Formula & Space group & Case & Theory & Remark & Result \\
\hline
CaLaZn & #107 & (110) surface plane, 12.7 Å film & hybrid DFT (HSE06) & - & DOS near E$_F$ (about ±0.2 eV) 0.777 states/eV per atom \\
Fe$_2$Ge$_2$Yb & #139 & (100) surface plane, 3.9 Å film & HISS & - & DOS near E$_F$ (about ±0.2 eV) 0.397 states/eV per atom; degree of spin polarisation around E$_F$ 32.07 % \\
kotulskite (PdTe) & #194 & (10$\bar{1}$0) surface plane, 7.2 Å film & WC & doubtful & DOS near E$_F$ (about ±0.2 eV) 0.554 states/eV per atom \\
Al$_5$CoCuPt & #99 & (110) surface plane, 8.0 Å film & DFT (PBEsol) & - & DOS near E$_F$ (about ±0.2 eV) 0.451 states/eV per atom; largest single-site spin moment (m$_{max}$) 0.000 μB \\
CGe$_3$Si$_2$ & #119 & - & vdW-DF3-opt2 & - & DOS near E$_F$ (about ±0.2 eV) 0.049 states/eV per atom \\
Co$_2$NiRh & #99 & (110) surface plane, 5.4 Å film & rMS-RPBEl & - & DOS near E$_F$ (about ±0.2 eV) 1.031 states/eV per atom; degree of spin polarisation around E$_F$ -56.56 %; largest single-site spin moment (m$_{max}$) 2.068 μB \\
MoTa$_5$ & #123 & (110) surface plane, 4.6 Å film & r2SCAN+SOC & - & DOS near E$_F$ (about ±0.2 eV) 1.342 states/eV per atom \\
Ir2Pt & - & (010) film, about 12 Å thick, with Cu for the outermost Ir & hybrid DFT (HSE06) & - & DOS near E$_F$ (about ±0.2 eV) 0.816 states/eV per atom \\
AgCu$_2$GaS$_4$ & #31 & (010) surface plane, 12.7 Å film & DFT-LDA & - & DOS near E$_F$ (about ±0.2 eV) 0.737 states/eV per atom \\
CaGaPt & #187 & (11$\bar{2}$0) surface plane, 6.4 Å film & DFT (r2SCAN) & - & DOS near E$_F$ (about ±0.2 eV) 0.577 states/eV per atom \\
AsCuGeS & #160 & - & DFT (r2SCAN) & - & DOS near E$_F$ (about ±0.2 eV) 0.050 states/eV per atom \\
Al$_3$V$_2$ & #213 & (001) surface plane, 10.0 Å film & DFT (r2SCAN) & - & DOS near E$_F$ (about ±0.2 eV) 0.680 states/eV per atom \\
Ir$_3$Sc$_2$Y & #123 & (110) surface plane, 4.6 Å film & DFT (PBEsol) & doubtful & DOS near E$_F$ (about ±0.2 eV) 0.376 states/eV per atom \\
IrNb$_2$S$_6$ & #12 & - & vdW-DF & - & DOS near E$_F$ (about ±0.2 eV) 0.177 states/eV per atom \\
InNZr$_2$ & #166 & - & hybrid DFT (HSE06) & - & DOS near E$_F$ (about ±0.2 eV) 0.347 states/eV per atom; mean magnitude of the group velocity on the Fermi surface 4.646 10⁵ m/s \\
AlCuNi$_2$ & #119 & (100) surface plane, 3.6 Å film & MGGAC & - & DOS near E$_F$ (about ±0.2 eV) 0.794 states/eV per atom \\
tetragonal GeP & - & (110) surface plane, 7.5 Å film & r2SCAN+D3(BJ) & - & DOS near E$_F$ (about ±0.2 eV) 0.367 states/eV per atom \\
Al$_4$PdY$_5$ & #123 & (110) surface plane, 7.5 Å film & DFT (r2SCAN) & - & DOS near E$_F$ (about ±0.2 eV) 0.974 states/eV per atom \\
BaPtZn & P63/mmc & (11-20) surface, 4.4 Å film & DFT (PBEsol) & doubtful & DOS near E$_F$ (about ±0.2 eV) 0.569 states/eV per atom \\
Hf$_3$Mo$_2$Pd & #65 & (010) surface plane, 13.7 Å film & r2SCAN+SOC & - & DOS near E$_F$ (about ±0.2 eV) 0.929 states/eV per atom \\
ScTeSe4 & C2/m & - & r2SCAN+rVV10 & - & DOS near E$_F$ (about ±0.2 eV) 0.475 states/eV per atom \\
Cu$_2$LaSi$_2$Y & - & (11$\bar{2}$0)-oriented film, about 8 Å thick (on the ordered crystal's own axes), with Ni for the outermost Cu & hybrid DFT (HSE06) & - & DOS near E$_F$ (about ±0.2 eV) 0.278 states/eV per atom \\
C$_4$Ta$_2$WZr & #160 & (11$\bar{2}$0) surface plane, 6.3 Å film & DFT (PBEsol) & - & DOS near E$_F$ (about ±0.2 eV) 0.429 states/eV per atom \\
TiW$_8$ & #139 & - & r2SCAN+rVV10 & - & DOS near E$_F$ (about ±0.2 eV) 0.323 states/eV per atom \\
CaIr4Si2 & P42/mnm & (001) surface, 5.7 Å film & hybrid DFT (HSE06) & - & DOS near E$_F$ (about ±0.2 eV) 0.623 states/eV per atom \\
MoO$_8$VW$_2$ & #35 & (010) surface plane, 10.2 Å film & DFT (PBEsol) & - & DOS near E$_F$ (about ±0.2 eV) 0.404 states/eV per atom; degree of spin polarisation around E$_F$ 6.82 %; largest single-site spin moment (m$_{max}$) 0.649 μB \\
CoSn$_4$ & #68 & - & r2SCAN-L & - & DOS near E$_F$ (about ±0.2 eV) 0.399 states/eV per atom \\
Ba$_2$CaO$_6$Ta & #12 & (010) surface plane, 8.9 Å film & DFT (r2SCAN) & - & DOS near E$_F$ (about ±0.2 eV) 1.000 states/eV per atom \\
Ge$_3$RhSr & #107 & (100) surface plane, 8.8 Å film & DFT-LDA & - & DOS near E$_F$ (about ±0.2 eV) 0.588 states/eV per atom \\
CoNi$_2$ & #164 & (0001) surface plane, 18.0 Å film & WC & - & DOS near E$_F$ (about ±0.2 eV) 1.223 states/eV per atom; degree of spin polarisation around E$_F$ -74.25 %; largest single-site spin moment (m$_{max}$) 1.698 μB \\
Nb$_5$Sn & #65 & - & HSE03 & - & DOS near E$_F$ (about ±0.2 eV) 0.680 states/eV per atom \\
AgInSn$_3$ & #12 & (100) surface plane, 9.2 Å film & DFT (PBEsol) & doubtful & DOS near E$_F$ (about ±0.2 eV) 0.426 states/eV per atom \\